{"formula": "TiS2", "case": "nanosheet, constrained to the SnS2 lattice", "xc": "rev-vdW-DF2", "conduction band minimum below the vacuum level [eV]": 5.97}
{"formula": "W3Se5S", "case": "nanosheet", "xc": "revPBE", "remark": "doubtful", "conduction band minimum below the vacuum level [eV]": 3.44}
{"formula": "BiSbSe3", "case": "sheet", "xc": "PBE", "conduction band minimum below the vacuum level [eV]": 5.09}
{"formula": "BiSb5Se9", "case": "nanosheet, uniaxially strained in-plane by +2.4%, normal to a shortest lattice vector", "xc": "WC", "conduction band minimum below the vacuum level [eV]": 5.10}
{"formula": "SnGeSb4Te8", "case": "nanosheet", "xc": "rSCAN", "remark": "doubtful", "conduction band minimum below the vacuum level [eV]": 4.92}
{"formula": "CrI3", "case": "sheet", "xc": "LDA", "conduction band minimum below the vacuum level [eV]": 4.62}
{"formula": "NiF2", "case": "nanosheet", "xc": "PBE", "remark": "doubtful", "conduction band minimum below the vacuum level [eV]": 5.64}
{"formula": "Al2NCl", "case": "nanosheet, in-plane εxx = εyy = +1.5%", "xc": "PBE", "conduction band minimum below the vacuum level [eV]": 2.85}
{"formula": "Ga3Se2S", "case": "nanosheet", "xc": "r2SCAN", "conduction band minimum below the vacuum level [eV]": 3.77}
{"formula": "GaTe", "case": "nanosheet, constrained to the GaSe lattice", "xc": "HSE06@PBE", "conduction band minimum below the vacuum level [eV]": 3.31}
{"formula": "WRe2S3Se3", "case": "sheet, -2% biaxial strain in its plane", "xc": "PBE", "remark": "doubtful", "conduction band minimum below the vacuum level [eV]": 4.23}
{"formula": "ordered WTe1.5S0.5", "case": "nanosheet", "xc": "rVV10", "remark": "doubtful", "conduction band minimum below the vacuum level [eV]": 3.93}
{"formula": "BiSb3S6", "case": "sheet", "xc": "PBE", "remark": "doubtful", "conduction band minimum below the vacuum level [eV]": 3.86}
{"formula": "Bi2Sb4Te9", "case": "sheet", "xc": "HSE06@PBE", "conduction band minimum below the vacuum level [eV]": 4.23}
{"formula": "BiSbSeTe2", "case": "sheet, -1.5% uniaxial strain along a shortest lattice vector", "xc": "PBEsol", "conduction band minimum below the vacuum level [eV]": 4.39}
{"formula": "InTe", "case": "nanosheet, constrained to the InSe lattice", "xc": "LDA", "conduction band minimum below the vacuum level [eV]": 3.85}
{"formula": "ordered W0.5Mo0.5S2", "case": "nanosheet", "xc": "PW91", "conduction band minimum below the vacuum level [eV]": 4.26}
{"formula": "SnBiSbTe4", "case": "sheet, +1.5% biaxial strain in its plane", "xc": "PW91", "conduction band minimum below the vacuum level [eV]": 4.65}
{"formula": "MoSeTe", "case": "sheet, +2.4% uniaxial strain in its plane, at right angles to a shortest lattice vector", "xc": "HSE06@PBE", "conduction band minimum below the vacuum level [eV]": 3.63}
{"formula": "CrOBr", "case": "sheet", "xc": "PBE", "conduction band minimum below the vacuum level [eV]": 4.62}
{"formula": "WMoS2Se2", "case": "nanosheet, in-plane εxx = εyy = +3.2%", "xc": "r²SCAN+rVV10", "remark": "doubtful", "conduction band minimum below the vacuum level [eV]": 4.33}
{"formula": "PbSnO2", "case": "nanosheet, +1.5% uniaxial strain along the shortest lattice vector", "xc": "revPBE", "remark": "doubtful", "conduction band minimum below the vacuum level [eV]": 3.03}
{"formula": "NiPS3", "case": "sheet", "xc": "PBE+U", "remark": "not the ground state", "conduction band minimum below the vacuum level [eV]": 4.65}
{"formula": "NbOBrI", "case": "sheet, -1.5% biaxial strain in its plane", "xc": "PBEsol", "conduction band minimum below the vacuum level [eV]": 4.55}